According to DFT (r2SCAN), monoclinic CdIrSr2 [Cm, No. 8] (+1.5% (001) biaxial strain) has an average volume per atom of 36.4 Å³/atom.
According to HISS, rhombohedral CuSiSr2 [R3m, No. 160] has a calculated band gap of 0.00 eV.
According to RS-DDH, tetragonal ordered Mg0.5Hg0.5Se [P-4m2, No. 115] (+1.2% (001) biaxial strain) has a calculated minimum direct band gap of 1.364 eV.
According to DFT (r2SCAN), Nb3Al2 [P4/mbm] has a bulk elastic modulus of 165 GPa.
According to hybrid DFT (HSE06), WPt2 [Immm] (at 8 GPa) has an average volume per atom of 14.7 Å³/atom.
According to vdW-DF, rhombohedral magnesium telluride [R-3m, No. 166] (remark: without LO-TO splitting) has a highest Γ-point phonon frequency of 238 cm⁻¹.
At the RPA@r²SCAN level, hexagonal AlB4W [P6/mmm, No. 191] (remark: doubtful: it includes the strain energy of another functional's geometry) shows an enthalpy of formation of -0.08 eV atom⁻¹.
According to hybrid DFT (HSE06), TaNb3As2P2 [Cm] (-1.2% biaxial strain in the (001) plane) has a calculated band gap of 0.00 eV.
According to DFT (PBEsol), monoclinic ordered Sr0.25Ca0.75Ge [Cm, No. 8] (uniaxially strained by +1% along [100]) has an average DOS within approximately ±0.2 eV of the Fermi level of 0.435 states/eV per atom, an E_strained − E_unstrained of 0.704 meV atom⁻¹ and an applied uniaxial stress (σ > 0 for tension) of 0.814 GPa.
At the DFT (r2SCAN) level, monoclinic Ba2Bi2O2STe2 [C2/m, No. 12] shows an average volume per atom of 28.6 Å³/atom.
At the DFT (PBEsol) level, trigonal Ag2SrTe2 [P-3m1, No. 164] shows an enthalpy of formation of -0.71 eV atom⁻¹.
According to DFT (PBEsol), trigonal Ga2InN4Sc [P3m1, No. 156] (external pressure of 3 GPa) has a calculated band gap of 1.16 eV.
According to DFT (PBEsol), tetragonal Si2Ti2V [P4/mbm, No. 127] (uniaxially strained by -1% along [110]) has a frequency of the lowest Γ-point optical mode (negative values denote imaginary frequencies) of 139.8 cm⁻¹.
At the PET-OMat-S (machine-learned potential) level, Mg2HfTiN4 [P2/m] shows a shear modulus (VRH average) of 133.8 GPa, a modulus of elasticity (Hill average) of 326.8 GPa, a Hill-averaged Poisson ratio of 0.221, a polycrystalline longitudinal sound velocity of 7.626 km s⁻¹, a polycrystalline shear wave velocity of 4.563 km s⁻¹ and a Debye temperature Θ_D from the average sound velocity of 682.4 K.
At the hybrid DFT (HSE06) level, monoclinic Br4K2RbTl [P2/m, No. 10] (+2.4% (001) biaxial strain) shows a calculated band gap of 4.64 eV.
At the vdW-DF-cx level, monoclinic Br2CaH4Se2 [C2/m, No. 12] shows an enthalpy of formation of -0.78 eV atom⁻¹.